First-principles data

rigid-ion Morse (force field) predicts that Zn4SnSiO8 (space group F-43m) has a lowest q = 0 optical phonon frequency ν_opt (minus sign if imaginary) of 113.2 cm⁻¹. rev-vdW-DF2 gives InScPCl (space group P4mm, No. 99) a theoretical energy band gap of 0.0 eV. DFT-PBEsol predicts that CdCu2O3 (space group P3m1, No. 156) ((0001) in-plane biaxial strain of +0.8%) has a D(E) averaged from about 0.4 eV below to about 0.4 eV above E_F of 0.781 states/eV per atom, a DOS spin polarization near E_F of -9.79 %, a largest atomic spin magnetic moment of 0.223 Bohr magnetons, a strain energy of 0.694 meV per atom and a mean biaxial stress (tension positive) of 1.323 GPa. DFT-PBEsol gives TiWSi4 (space group Amm2, No. 38) an E_form of -0.3 eV/atom. DFT (LDA) gives L12 MnNi3 (space group Pm-3m, No. 221) (remark: doubtful) an average electron speed at the Fermi level of 1.951 10⁵ m/s. DFT-PBEsol gives Hg2SeTe (space group P2) a G_VRH of 14.32 GPa and an E_Hill of 37.36 GPa. DFT-PBE gives AuAlTe2 (space group P3m1, No. 156) ((0001) in-plane biaxial strain of -2.4%) a D(E) averaged from about 0.2 eV below to about 0.2 eV above E_F of 0.283 states/eV per atom and an average electron speed at the Fermi level of 3.295 10⁵ m/s. DFT-PBE predicts that Y2FeAl3 (space group R-3m, No. 166) has a net magnetization of 0.3 μB per atom. DFT-r2SCAN predicts that Ge6SSe3Te2 (space group C2/m) (at 1.5 GPa) (remark: doubtful: the gap is so narrow that the bands may be crossed or inverted) has a theoretical energy band gap of 0.0 eV. DFT-r2SCAN gives a sheet of W3S4Se2 (+1.2% biaxial strain in its plane) a mean nearest-neighbour (NN) spacing of 2.444 angstrom, a separation of the outermost nuclei along the surface normal of 3.260 angstrom, a shortest W–neighbor distance in the first coordination shell of 2.406 angstrom and a maximum first-shell bond length around tungsten of 2.543 angstrom. DFT-PBEsol predicts that AuAlSe2 (space group P-3m1, No. 164) (remark: without LO-TO splitting) has a top zone-centre optical mode of 299 cm⁻¹. DFT-r2SCAN predicts that lithium fluoride (remark: doubtful) has a harmonic mean of the directional hole effective masses of 2.374 m_e.